First-principles data

## θ-TaN (P-6m2), (11-20) surface plane, 5.9 Å thick
optB88-vdW results
remark: doubtful: it includes the strain energy of another functional's geometry
γ_surf: 3.4 J m-2

## Ag2 Al2 Cu1 (R-3m), (10-11) surface plane, 9.9 Å thick
EAM (force field) results
remark: doubtful: the cells may differ in a second way, such as a distortion that only some of them made, so their differences needn't come from the stated change
γ_surf: 1.2 J m-2

## Ga4 Ge1 Sb2 Te1 (I-42m), (100) surface plane, 15.1 Å thick
DFT (LDA) results
remark: doubtful: it includes the strain energy of another functional's geometry
γ_surf: 0.9 J m-2

## Cu8As (I4/mmm), (100) surface, 7.7 Å film
MACE-MPA-0 (machine-learned potential) results
γ_surf: 1.4 J m-2

## Al1 Mg2 Pd4 Y1 (R-3m), (11-20) surface plane, 9.0 Å thick
DFT-HSE06 results
remark: doubtful: it includes the strain energy of another functional's geometry
γ_surf: 1.1 J m-2

## Al2 Ba1 Pd1 Pt1 (Cmme), (110) surface plane, 4.5 Å thick
MACE-MPA-0 (machine-learned potential) results
γ_surf: 0.7 J m-2

## Au1 Pd5 (C2/m), (010) surface plane, 8.3 Å thick
PET-OMat-S (machine-learned potential) results
γ_surf: 1.5 J m-2

## Cs2 I6 Po1 (Fm-3m), (111) surface plane, 13.5 Å thick
DFT (LDA) results
remark: doubtful: it includes the strain energy of another functional's geometry
γ_surf: 0.1 J m-2

## Ag5 Cu1 (Amm2), (010) surface plane, 7.0 Å thick
DFT-PBEsol results
γ_surf: 1.2 J m-2

## FeCoNi3 (Cmcm), (110) surface, 13.8 Å film
BEEF-vdW results
remark: doubtful: it includes the strain energy of another functional's geometry
γ_surf: 2.6 J m-2

## Co1 Nd1 Si3 (I4mm), (100) surface plane, 8.1 Å thick
DFT-PBEsol results
γ_surf: 1.6 J m-2

## Ta1 W6 (I4/mmm), (100) surface plane, 6.3 Å thick
DFT-HSE06 results
remark: doubtful: it includes the strain energy of another functional's geometry
γ_surf: 4.4 J m-2